Formula & Symmetry & Case & Functional & Remark & Cleavage energy [J/m2] \\
\hline
rhombohedral GeBi2Se4 & R-3m, No. 166 & two-dimensional (2D) nanosheet, 1-layer-thick film & r²SCAN+rVV10 & - & 0.30 \\
GeAsSe & C2/m & sheet, 1 layer & HSE06+D3 & - & 0.24 \\
monoclinic InGa5Te4S2 & Cm, No. 8 & two-dimensional (2D) nanosheet, 3L & MACE-MPA-0+D3(BJ) (machine-learned potential) & - & 0.27 \\
orthorhombic GaSF & Pnnm, No. 58 & two-dimensional (2D) nanosheet, 1-layer-thick film & PET-OMat-S+D3(BJ) (machine-learned potential) & - & 0.37 \\
rhombohedral CoI3 & R-3, No. 148 & two-dimensional (2D) nanosheet, 2L & r²SCAN+rVV10 & - & 0.26 \\
orthorhombic TaO2I & Cmcm, No. 63 & two-dimensional (2D) nanosheet, 2L & HSE06+D3 & - & 0.18 \\
GaSnTe & R-3m & sheet, 1 layer & LDA & - & 0.20 \\
VSe2 & P63/mmc & sheet, 1 layer & rVV10 & - & 0.50 \\
trigonal CdI2 & P-3m1, No. 164 & two-dimensional (2D) nanosheet, 1-layer-thick film & LDA & - & 0.12 \\
monoclinic HfTiTe4 & P2/m, No. 10 & two-dimensional (2D) nanosheet, 3L & optB88-vdW & - & 0.39 \\
monoclinic ZrTi2Se6 & C2/m, No. 12 & two-dimensional (2D) nanosheet, 1-layer-thick film & r²SCAN+D3(BJ)-ATM & - & 0.28 \\
ZnAs2F12 & P-1 & sheet, 1 layer & HSE06+D3 & - & 0.14 \\
NbF4 & I4/mmm & sheet, 2 layers & r²SCAN+D3(BJ) & - & 0.42 \\
monoclinic Hf3SnSe8 & P2/m, No. 10 & two-dimensional (2D) nanosheet, 2L & HSE06+D3 & - & 0.24 \\
monoclinic AsP & P21/m, No. 11 & two-dimensional (2D) nanosheet, 4L & rVV10 & - & 0.41 \\
ZrPtSSe3 & Pm & sheet, 2 layers & r²SCAN+D3(BJ) & - & 0.43 \\
rhombohedral HfS2 & R-3m, No. 166 & two-dimensional (2D) nanosheet, 2L & r²SCAN+rVV10 & - & 0.30 \\
rhombohedral CdCl2 & R-3m, No. 166 & two-dimensional (2D) nanosheet, 3L & rev-vdW-DF2 & - & 0.20 \\
MgGeO3 & P21/m & sheet, 1 layer & rev-vdW-DF2 & - & 0.38 \\
hexagonal TaTe2 & P-6m2, No. 187 & two-dimensional (2D) nanosheet, 4L & r²SCAN+D3(BJ) & doubtful & 0.45 \\
monoclinic Hf4SnS10 & C2/m, No. 12 & two-dimensional (2D) nanosheet, 1-layer-thick film & rev-vdW-DF2 & - & 0.31 \\
rhombohedral TaS2H & R3m, No. 160 & two-dimensional (2D) nanosheet, 1-layer-thick film & rev-vdW-DF2 & - & 0.35 \\
monoclinic TiSn2TaS8 & P2/m, No. 10 & two-dimensional (2D) nanosheet, 2L & r²SCAN+D3(BJ)-ATM & - & 0.27 \\
In2Ga4Te3S3 & Cm & sheet, 1 layer & r²SCAN+D3(BJ) & - & 0.28 \\